DFT results

Hf2Be17 (R-3m) by r²SCAN => Be–Be nearest-neighbor distance 2.11 angstrom, d<sub>NN</sub>(Hf–Be) 2.63 angstrom
Pb3Zr2TiO9 (Cm) by HSE => theoretical E<sub>g</sub> (direct) 3.93 eV, theoretical band gap with SOC 3.70 eV, theoretical smallest same-k valence-to-conduction gap with SOC 3.70 eV
CaCo (R-3m, no. 166) by r2SCAN+rVV10 => B<sub>0</sub> 36 GPa
BaCl<sub>5</sub>CsLi<sub>2</sub> (P4/mmm, no. 123) by r2SCAN+rVV10 => DOS effective mass m<sub>d</sub>* of the conduction band 1.2 m₀, electron effective density of states (Nc) at 300 K 3.3e+19 cm⁻³, energy separation between the two lowest conduction bands 0.80 eV, m<sub>h</sub>* 2.6 m₀, density of states effective mass of holes 10 m₀, 300 K effective density of valence-band states N<sub>V</sub> 8.5e+20 cm⁻³
LiTlTc2O8 (C2/m) by r²SCAN => formation enthalpy -1.6 eV per atom
HoInIr (P-62m, no. 189) by r²SCAN => density of electronic states at ε<sub>F</sub> 0.59 per eV per atom
RbEuS2 (R-3m) by r2SCAN+rVV10 => 4p orbital population per Rb atom (occupied states) 6.0, centre of gravity of the occupied Rb 4p states with respect to the Fermi energy -10.31 eV, 5d orbital population per Eu atom (occupied states) 1.8, 4f orbital population per Eu atom (occupied states) 6.4, centre of gravity of the occupied Eu 4f states with respect to the Fermi energy -0.98 eV, 3p orbital population per S atom (occupied states) 4.8
P<sub>2</sub>Se<sub>6</sub>Zr (R3, no. 146) by r2SCAN+rVV10 => first-order pressure coefficient of the electronic gap -174 meV/GPa, theoretical ∂E<sub>g</sub>/∂(ln V) 2.78 eV, theoretical slope of the minimum direct gap vs. ln(V/V<sub>0</sub>) 3.23 eV, B 16.0 GPa
Br<sub>4</sub>Cs<sub>2</sub>F<sub>2</sub>Pu (C2/m, no. 12) by r2SCAN+rVV10 shifted to the HSE06 gap => long-wavelength refractive index 1.77, ion-clamped dielectric constant 3.12, refractive index at 589 nm 1.82, birefringence in the long-wavelength limit 0.140, optical anisotropy Δn (589 nm) 0.188, direct absorption edge (α = 1 μm⁻¹) 2.57 eV
orthorhombic gadolinium orthoferrite by r2SCAN+U => 5d orbital population per Gd atom (occupied states) 1.2, VBM-referenced center of mass of the occupied Gd 5d partial DOS -3.05 eV, 4f orbital population per Gd atom (occupied states) 7.1, VBM-referenced center of mass of the occupied Gd 4f partial DOS -2.77 eV, 3d orbital population per Fe atom (occupied states) 5.7, VBM-referenced center of mass of the occupied Fe 3d partial DOS -5.45 eV
La<sub>5</sub>P<sub>8</sub>Y<sub>3</sub> (R-3m, no. 166) by r2SCAN+rVV10 => reflectance dip wavelength 490 nm, reflectance at the dip minimum 31 %
BaSrCuO3 (Imm2) by r²SCAN => magnetic moment per atom 0.0 Bohr magnetons per atom
AlHf<sub>3</sub>Zn<sub>3</sub> (Imm2, no. 44) by r²SCAN => partial DOS of Hf 5d states at E<sub>F</sub> per eV and Hf atom 1.06, partial DOS of Zn 3d states at E<sub>F</sub> per eV and Zn atom 0.023, partial DOS of Al 3p states at E<sub>F</sub> per eV and Al atom 0.14
Bi5CuS8 (F-43m) by HSE => theoretical E<sub>g</sub> (direct) 1.91 eV, theoretical band gap with SOC 1.26 eV, theoretical smallest same-k valence-to-conduction gap with SOC 1.43 eV
Bi<sub>2</sub>NiO<sub>8</sub>Sb (Cmmm, no. 65) by r2SCAN+U => DOS at the Fermi level (SOC included) 0.13 per eV per atom
F<sub>2</sub>OSn<sub>2</sub> (P4<sub>2</sub>/nmc, no. 137) by r²SCAN => DOS effective mass m<sub>d</sub>* of the conduction band 1.4 m₀, electron effective density of states (Nc) at 300 K 4e+19 cm⁻³, energy separation between the two lowest conduction bands 0.00 eV, m<sub>h</sub>* 1.5 m₀, density of states effective mass of holes 2.5 m₀, 300 K effective density of valence-band states N<sub>V</sub> 9.9e+19 cm⁻³
Ag<sub>5</sub>Mg<sub>3</sub>Sn (P6<sub>3</sub>/mcm, no. 193) by r²SCAN => DOS at the Fermi level (SOC included) 0.24 per eV per atom
Ni3Zn2In (P4/mmm) by r²SCAN => reflectance at 450 nm 32 %, reflectance at 550 nm 48 %, reflectance at 633 nm 59 %, reflectance at 650 nm 60 %
C<sub>6</sub>H<sub>4</sub>B<sub>2</sub>Cl<sub>6</sub>N<sub>2</sub>Se (C2/c, no. 15) by r2SCAN+rVV10 shifted to the HSE06 gap => theoretical onset–gap separation (E<sub>onset</sub> − E<sub>gap</sub>) 0.02 eV, direct absorption edge (α = 10 μm⁻¹) 2.73 eV, coefficient of direct absorption for 589 nm light 0.00 per μm, ideal solar cell efficiency η (thickness L = 0.5 μm, direct absorption) 10.1 %
ScZr (Cmcm, no. 63) by r²SCAN => V<sub>zz</sub>(Sc) 1.14 ×10²¹ V/m², η<sub>Q</sub>(Sc) 0.51, magnitude of C<sub>Q</sub>(Sc) 6.07 MHz, position of the highest-frequency peak in the scandium NQR spectrum 1.27 MHz, V<sub>zz</sub>(Zr) -5.74 ×10²¹ V/m², η<sub>Q</sub>(Zr) 0.75
BFeMn (Pnma, no. 62) by r²SCAN => net magnetization 1.89 T, P(E<sub>F</sub>) 37 %
CsSSe<sub>2</sub>V (P-1, no. 2) by r2SCAN+rVV10 => m<sub>e</sub>* 5.60 m₀
lithium zinc germanate (Pmn2<sub>1</sub>, no. 31) by r²SCAN => elastic modulus c<sub>11</sub> 211 GPa, elastic modulus c<sub>12</sub> 68.3 GPa, elastic modulus c<sub>13</sub> 59.6 GPa, elastic modulus c<sub>22</sub> 142 GPa, elastic modulus c<sub>23</sub> 51.6 GPa, elastic modulus c<sub>33</sub> 163 GPa
Se<sub>4</sub>Sn<sub>2</sub>Zr (Pbam, no. 55) by r2SCAN+rVV10 => 4d orbital population per Zr atom (occupied states) 2.6, 5s orbital population per Sn atom (occupied states) 1.8, VBM-referenced center of mass of the occupied Sn 5s partial DOS -5.91 eV, 5p orbital population per Sn atom (occupied states) 1.8, 4p orbital population per Se atom (occupied states) 4.5, VBM-referenced center of mass of the occupied Se 4p partial DOS -2.91 eV